Compound  Symmetry  System  Theory  Remark  Result
amorphous In-Zn oxide (In:Zn = 1:5)  -  O atom (bonded to 4 Zn; 2.67 Å from the defect) at interstitial H (charge -1; as H on metal; nearest metals Zn at 1.7 Å, Zn at 1.7 Å, Zn at 1.7 Å, Zn at 3.3 Å and Zn at 3.4 Å)  LAK on r2SCAN geometries  such values missed their lab check; a learned potential made the glass; usually not the lowest form at this charge; the sign means little, as η is near 1  C_Q(¹⁷O) -2.84 MHz
amorphous InGaO_x (In/Ga = 3/1)  -  H atom (neighbours Ga at 1.68 Å (which has 4 O), In at 1.88 Å (4 O); nearest O at 2.43 and 2.44 Å) at an O vacancy with one H 3.4 Å away (charge 0; as H on metal; the missing O was bonded to 2 In and 1 Ga; the metals nearest to the vacant site are In at 2.0 Å, In at 2.1 Å, In at 3.4 Å, In at 3.5 Å and In at 3.7 Å)  HSE06 on r2SCAN geometries  a learned potential made the glass; this form is never the stable one in HSE06  l = 0 component of the spin population in the atom's PAW augmentation sphere 0.002 electrons
N(CH3)2 detachment on Al/Ru-terminated RuAl(110) (Al(N(CH3)2)(acac) → Al(acac) + N(CH3)2, all species adsorbed)  -  acac: acetylacetonate  rev-vdW-DF2  this method missed its lab check  Ea from the adsorbed reactant 0.82 eV
monoclinic HfO2  P21/c  Lu on Hf's site next to a vacancy of O, on the O site with 3 Hf neighbours at a mean 2.08 Å, net spin 0 μB at charge -1 and 1 μB at charge -2  HISS  the pair isn't bound at some charges  mass-weighted displacement ΔQ between charge states -1 and -2 2.10 amu^½ Å; ΔR_max between charge states -1 and -2 0.12 Å
β-Si3N4(0001) with NH2 at 6.0 × 10¹⁴ cm⁻² and NH at 6.0 × 10¹⁴ cm⁻²  -  reaction N-H* + ScCp3 → N-Sc(C5H5)2* + CpH (first ligand exchange), simulation cell of area 1.50 nm²  r2SCAN+rVV10  -  energy of the slab's highest occupied state with respect to vacuum prior to reaction -4.24 eV; position of the initial slab's lowest empty electronic state relative to E_vac -0.54 eV; post-reaction HOMO level of the slab relative to E_vac (any gaseous by-product removed) -4.31 eV; post-reaction slab LUMO (vs. vacuum, any volatile product removed) -2.06 eV
amorphous InGaO_x (In/Ga = 2/1)  -  Ga atom (bonded to 4 O; 2.47 Å from the defect) at an O vacancy (charge +2; the missing O was bonded to 3 In and 1 Ga; nearest metals In at 2.4 Å, Ga at 2.5 Å, In at 2.5 Å, In at 2.6 Å and Ga at 3.3 Å)  LAK on r2SCAN geometries  such values missed their lab check; a learned potential made the glass; includes a lasting rearrangement of the glass; the sign means little, as η is near 1  NQCC C_Q for Ga-71 14.8 MHz
purple plague  Fm-3m  lanthanum incorporated on the aluminum sublattice (LaAl), chemical potentials bounded by the elemental phases or spontaneous vacancy formation, competing compounds not considered  optB86b-vdW on r2SCAN geometries  not checked against measurements  heat of solution of bulk lanthanum at the Au-rich limit 1.04 eV; heat of solution of bulk lanthanum at the Al-rich limit 1.70 eV
[Ce(H2O)8]³⁺(aq) + C6H5O7³⁻(aq) ⇌ [Ce(C6H5O7)(H2O)6](aq) + 2 H2O  -  ligand, in any protonation state: citrate  ωB97M-V/SMD//B3LYP-D4 with 12 explicit outer waters  this method missed its lab check; the method's mean absolute error on like measurements is 2.5 log units  binding constant expressed as log10 K at 25 °C 10.8; standard free energy of reaction (ΔG°_r, 25 °C) -61.6 kJ mol⁻¹
reaction Ti(N(CH3)2)Cl2* → Ti(N(CH3)2)Cl* + Cl* on Si/Ti-terminated C54-TiSi2(131) (axes a < b < c)  -  -  rev-vdW-DF2  -  dTS(Ti-Cl), breaking bond 3.93 Å; TS imaginary mode frequency with a frozen slab (absolute value) 45 cm-1; net adsorbate charge at the transition state from Bader analysis -0.29 e; ZPVE correction to the forward barrier height -0.02 eV
HBr adsorbed on amorphous Ta2O5 with 4.7 OH per nm²  -  coverage 0.79 per nm², reacted: split into Br (on Ta) and H (on O), 1 Br-H bond opened  HSE06-D3//r2SCAN+rVV10  not checked against measurements; one small patch, and a learned potential made the glass; the surface is metastable, as it has a lower form; other products may be lower  reactive adsorption energy from the gas (negative if exothermic) -1.52 eV
amorphous InGaZnO_x (In/Ga/Zn molar ratio 1/3/2)  -  O atom (bonded to 2 Ga and 1 Zn; 3.71 Å from the defect) at an O vacancy with one H 2.2 Å away (charge -1; as H on metal; the missing O was bonded to 3 Ga; the metals nearest to the vacant site are Ga at 1.6 Å, Ga at 1.6 Å, Ga at 2.5 Å, Ga at 3.2 Å and Ga at 3.3 Å)  HSE06 on r2SCAN geometries  such values missed their lab check; a learned potential made the glass; metals trap two of the electrons, and in HSE06 such forms are almost never as stable as charge +1  C_Q(¹⁷O) 5.90 MHz
H3O⁺-assisted cleavage of the Si–O bond by H3PO4 in water for the Si(OSiH3)2(OH)-OSiH3 cluster model of SiO2  -  reactants plus 3 explicit H2O, preformed etchant complex conc. 1 M, associative mechanism  ωB97M-V/SMD//B3LYP-D4  this method missed its lab check  electronic part (gas phase) of the Gibbs activation barrier at 25 °C -34.9 kJ mol⁻¹; continuum solvation contribution to the Gibbs energy of activation at 25 °C 26.3 kJ mol⁻¹; contribution of the zero-point energy change to the free energy of activation at 25 °C 16.4 kJ mol⁻¹; ΔH_therm contribution to ΔG‡(25 °C) -7.2 kJ mol⁻¹